Simulation summary

formula	symmetry	system	functional	electron affinity χ [eV]
CSi₃ (11-20)	R3m, rhombohedral	3.4-Å-thick slab	PBE	4.23
ordered GaAs₀.₂Sb₀.₈ (010)	Cm, monoclinic	4.3-Å-thick slab	LDA	3.89